r²SCAN+U gives Ba$_4$Mn$_3$PuO$_{12}$ (C2/m, no. 12) a volume of 14.0 Å³/atom.